Simulation summary

formula & symmetry & method & remark & result & measured \\
\hline
Ca$_3$Sn$_{13}$ & Amm2 & r2SCAN meta-GGA & - & N(E$_F$) with SOC 0.40 per eV per atom & - \\
EuAgBi & P6$_3$/mmc & r²SCAN+rVV10 & - & partial DOS of Eu 5d states at E$_F$ per eV and Eu atom 0.13; partial DOS of Eu 4f states at E$_F$ per eV and Eu atom 0.24; partial DOS of Ag 4d states at E$_F$ per eV and Ag atom 0.011; partial DOS of Bi 6s states at E$_F$ per eV and Bi atom 0.004; partial DOS of Bi 6p states at E$_F$ per eV and Bi atom 0.067 & - \\
BeTe & R-3m & r²SCAN+rVV10 & - & in-plane (ab) hole effective mass 0.44 m_0; c-axis hole effective mass 4.9 m_0 & - \\
Y$_3$Ru$_2$Sn$_3$ & C2/m & r2SCAN meta-GGA & - & 450 nm reflectance 49 %; 550 nm reflectance 52 %; 633 nm reflectance 53 %; 650 nm reflectance 53 % & - \\
Mo3Mn8Ir & P3m1 & r2SCAN meta-GGA & - & net spin moment 0.00 μB/atom & - \\
Ag$_5$BiSe$_4$ & C2/m & r2SCAN meta-GGA & - & bulk modulus under hydrostatic loading 38.3 GPa & - \\
Ca$_3$PtGa$_3$Sn$_2$ & P-62m & r2SCAN meta-GGA & - & mean Bader effective charge Q$_B$ of Ca 1.35 e; mean Bader effective charge Q$_B$ of Pt -1.50 e; mean Bader effective charge Q$_B$ of Ga -0.02 e; mean Bader effective charge Q$_B$ of Sn -1.24 e & - \\
YAg$_2$Sn$_2$ & I4/mmm & r2SCAN meta-GGA & metallic, and in good metals electrons carry most of the heat & ratio of bulk modulus to shear modulus 3.14; longitudinal sound velocity v$_L$ 3.74 km/s; transverse sound velocity 1.77 km/s; average sound velocity 1.99 km/s; Debye temperature T$_D$ 207 K; minimum lattice thermal conductivity 0.50 W/m·K & - \\
Ru3Pt2 & C2/m & r2SCAN meta-GGA & - & CIELAB lightness 91; CIELAB a* (+ red, − green) 0.00; CIELAB b* 2; chroma C* 2 & - \\
ThPd$_2$Ge$_2$ & I4/mmm & r2SCAN meta-GGA & - & Ge 4s electron count per atom (filled states) 1.3; Ge 4s-band center vs. E$_F$ (occupied states) -9.23 eV; Ge 4p electron count per atom (filled states) 2.8; Ge 4p-band center vs. E$_F$ (occupied states) -3.44 eV & - \\
KAgCu2Te2 & C2/m & r²SCAN+rVV10 & - & atomic volume 24.1 Å³ per atom & - \\
RbBrO$_4$ & Pnma & r2SCAN meta-GGA & - & atomic volume 18.1 Å³ per atom & - \\
Sr$_3$Ag$_2$Sc$_2$O$_5$S$_2$ & I4/mmm & r2SCAN meta-GGA & - & ratio of bulk modulus to shear modulus 1.92; longitudinal sound velocity v$_L$ 5.53 km/s; transverse sound velocity 3.07 km/s; average sound velocity 3.42 km/s; Debye temperature T$_D$ 400 K; minimum lattice thermal conductivity 1.0 W/m·K & - \\
PdF2-type NiF$_2$ & - & r²SCAN+U & - & Néel temperature 7.9 K; mean-field transition temperature T$_{MF}$ 21 K; Curie-Weiss temperature θ$_{CW}$ -60 K; magnon bandwidth 10 meV & NiF2 (rutile, P42/mnm): Néel temperature 73 K, Curie-Weiss temperature -115.6 K (magnetic susceptibility) \\
Zr$_3$SiC & Cmcm & r2SCAN meta-GGA & - & absorptive part of the interband relative permittivity at 3 eV 12; absorptive part of the interband relative permittivity at 5 eV 8.9 & - \\
LiAcSi & P6$_3$/mmc & r2SCAN meta-GGA & - & EFG V$_{zz}$ (Si) 0.88 ×10²¹ V/m²; silicon electric field gradient (EFG) asymmetry parameter 0.00 & - \\